disilicon dinitride oxide in Cmc21, V_O–H_i pair, charge -2, spin 1/2, about C1 symmetry, nucleus: N with 3 Si at 1.68 to 1.89 Å, 1.89 Å from the atom with the most spin
functional: HSE06
¹⁴N HFC principal value Aii (lowest in magnitude): 23.3 MHz
¹⁴N A-tensor eigenvalue of intermediate magnitude: 23.4 MHz
largest-magnitude principal value of the ¹⁴N hyperfine tensor: 28.9 MHz
core-polarization contribution to the ¹⁴N isotropic hyperfine coupling constant: -1.32 MHz

alpha-gallium(III) nitride, Na_Ga defect, charge +1, spin 3/2, about C3v symmetry, nucleus: N with 3 Ga at 1.90 to 1.91 Å and 1 Na at 2.22 Å, 3.55 Å from the atom with the most spin
functional: HSE06
¹⁴N HFC principal value Aii (lowest in magnitude): 1.58 MHz
¹⁴N A-tensor eigenvalue of intermediate magnitude: 1.58 MHz
largest-magnitude principal value of the ¹⁴N hyperfine tensor: 13.0 MHz
core-polarization contribution to the ¹⁴N isotropic hyperfine coupling constant: -4.14 MHz

beta-trisilicon tetranitride, V_N–V_Si pair, charge 0, spin 1/2, on the N site with 3 Si at a mean 1.73 Å, about Cs symmetry, nucleus: N with 2 Si at 1.71 Å, with the most spin
functional: HSE06
¹⁴N HFC principal value Aii (lowest in magnitude): 2.95 MHz
¹⁴N A-tensor eigenvalue of intermediate magnitude: 3.87 MHz
largest-magnitude principal value of the ¹⁴N hyperfine tensor: 111 MHz
core-polarization contribution to the ¹⁴N isotropic hyperfine coupling constant: -35.6 MHz

h-boron nitride in P63/mmc, V_N–H_i pair, at the measured lattice, charge +1, spin 1/2, about Cs symmetry, nucleus: N with 3 B at 1.39 to 1.47 Å, 1.39 Å from the atom with the most spin, mean of 2 alike
functional: HSE06
remark: this charge is never the stable one
¹⁴N HFC principal value Aii (lowest in magnitude): 6.99 MHz
¹⁴N A-tensor eigenvalue of intermediate magnitude: 7.96 MHz
largest-magnitude principal value of the ¹⁴N hyperfine tensor: 13.6 MHz
core-polarization contribution to the ¹⁴N isotropic hyperfine coupling constant: -1.05 MHz

wurtzite AlN in P63mc, Cl on N's site, charge +1, spin 1/2, about Cs symmetry, nucleus: N with 4 Al at 1.85 to 1.90 Å, 3.21 Å from the atom with the most spin
functional: HSE06
¹⁴N HFC principal value Aii (lowest in magnitude): 28.4 MHz
¹⁴N A-tensor eigenvalue of intermediate magnitude: 28.6 MHz
largest-magnitude principal value of the ¹⁴N hyperfine tensor: 35.5 MHz
core-polarization contribution to the ¹⁴N isotropic hyperfine coupling constant: -1.67 MHz

4H-carborundum, C_i–N_i pair, 4H polytype, charge 0, spin 1/2, about C1 symmetry, nucleus: N with 1 C at 1.43 Å and 2 Si at 1.65 to 1.72 Å, part of the defect, 2.22 Å from the atom with the most spin
functional: HSE06
remark: this charge is never the stable one
¹⁴N HFC principal value Aii (lowest in magnitude): 0.04 MHz
¹⁴N A-tensor eigenvalue of intermediate magnitude: 0.52 MHz
largest-magnitude principal value of the ¹⁴N hyperfine tensor: -0.59 MHz
core-polarization contribution to the ¹⁴N isotropic hyperfine coupling constant: -0.27 MHz